Simulation summary

ordered WAl0.5In0.5Se4 (space group Cm) by r²SCAN-L (remark: doubtful: it includes the strain energy of another functional's geometry) => E_f -0.4 eV per atom
AuP2Sn4 (space group C2/m) by r²SCAN+SOC (remark: doubtful: it includes the strain energy of another functional's geometry) => E_f 0.0 eV per atom
Co5Ta (space group P-62m) by DFT-PBEsol => E_f -0.1 eV per atom
ordered Si0.5Ge0.1Sn0.4 (space group R3m) by DFT-HSE06 (remark: doubtful: it includes the strain energy of another functional's geometry) => E_f 0.1 eV per atom
In2SnTi5 (space group I4/mmm) by DFT-PBEsol => E_f -0.3 eV per atom
WCo4 (space group I4/m) by PET-OMat-S (machine-learned potential) => E_f 0.0 eV per atom
AuNaSe2 (space group C2/m) by DFT (LDA) (remark: doubtful: it includes the strain energy of another functional's geometry) => E_f -0.5 eV per atom
Al4In2N5Sb (space group P3m1) by WC (remark: doubtful: it includes the strain energy of another functional's geometry) => E_f -0.6 eV per atom
F6MoPb (space group I4/m) by DFT-r2SCAN => E_f -2.6 eV per atom
Hf2NbSn (space group Cmcm) by DFT-PBEsol => E_f -0.3 eV per atom
Ba4Bi2S (space group I4/mmm) by vdW-DF-cx => E_f -1.4 eV per atom
CaSe2Y (space group P4/mmm) by RPA@r²SCAN (remark: doubtful: it includes the strain energy of another functional's geometry) => E_f -2.1 eV per atom
Co2CrMoTi4 (space group P4/mmm) by DFT-HSE06 (remark: doubtful: it includes the strain energy of another functional's geometry) => E_f -0.2 eV per atom
ordered ZnS0.25Se0.5Te0.25 (space group R3m) by DFT-PBEsol => E_f -0.6 eV per atom
Sc4SeO2 (space group R-3m) by mBEEF (remark: doubtful: it includes the strain energy of another functional's geometry) => E_f -2.1 eV per atom
ordered CaPtSi0.75Ge0.25 (space group R3) by MACE-MPA-0 (machine-learned potential) => E_f -0.9 eV per atom
B13O2 (space group R-3m) by MACE-MPA-0 (machine-learned potential) (remark: doubtful: it relaxed to a cell whose proportions differ from the given one's by over 8%) => E_f -0.3 eV per atom
NiPdPt5Si2 (space group I-4m2) by AM05 (remark: doubtful: it includes the strain energy of another functional's geometry) => E_f -0.4 eV per atom
Al4PtRh3 (space group R-3m) by TM => E_f -1.0 eV per atom
Pd4Se (space group P-421c) by SevenNet-0 (machine-learned potential) => E_f -0.2 eV per atom
Au5Zn4Al (space group P4/mmm) by PET-OMAD-S (machine-learned potential) => E_f -0.3 eV per atom
V6Zn2N (space group P4/mmm) by DFT-PBEsol => E_f -0.4 eV per atom
Cl6InLu (space group C2/m) by PET-MAD-S 1.6+D3(BJ) (machine-learned potential) => E_f -2.0 eV per atom
CsMnO2 (space group Fd-3m) by r²SCAN+rVV10 => E_f -1.9 eV per atom
Ga2NP (space group Cm) by SCAN (remark: doubtful: it includes the strain energy of another functional's geometry) => E_f -0.4 eV per atom
PtS4Sn (space group Pma2) by PET-OMat-S (machine-learned potential) => E_f -0.4 eV per atom
Cs4TiO4 (space group C2/m) by DFT-PBEsol => E_f -1.7 eV per atom
CaLa2ZrO6 (space group R3) by DFT-r2SCAN => E_f -3.7 eV per atom
AsPt (space group P63/mmc) by RPA@r²SCAN => E_f -0.2 eV per atom
CuNdSi (space group P4/nmm) by DFT-PBEsol => E_f -0.6 eV per atom
Sn2MnSe3S3 (space group Cm) by DFT (LDA) (remark: doubtful: it includes the strain energy of another functional's geometry) => E_f -0.4 eV per atom
TaPtTe4 (space group P2/m) by DFT-PBEsol (remark: doubtful: it includes the strain energy of another functional's geometry) => E_f -0.3 eV per atom